First-principles data

formula & symmetry & observed & functional & remark & E$_{f}$ [eV atom⁻¹] \\
\hline
ordered NaAlSi$_{0.5}$Ge$_{0.5}$ & P4mm, #99 & - & PET-OMat-S (machine-learned potential) & - & -0.15 \\
D022 Al$_{3}$Ti & - & formation enthalpy = -142.3 kJ/mol (γ) & DFT (PBE) & - & -0.40 \\
Ni$_{3}$PtGe$_{4}$ & Pm, #6 & - & r2SCAN meta-GGA & doubtful: it includes the strain energy of another functional's geometry & -0.32 \\
VZrC$_{2}$ & R$\bar{3}$m, #166 & - & RPBE & doubtful: it includes the strain energy of another functional's geometry & -0.61 \\
MnBeN₂ & P6₃/mmc, hexagonal & - & WC & doubtful: it includes the strain energy of another functional's geometry & -0.39 \\
Ti$_{2}$Si & R$\bar{3}$m, #166 & - & r2SCAN meta-GGA & doubtful: it includes the strain energy of another functional's geometry & -0.18 \\
CuNi$_{2}$Co & P$\bar{6}$m2, #187 & - & DFT (PBE) & - & 0.02 \\
Zr2WMoN4 & Cm & - & DFT (PBEsol) & - & -1.06 \\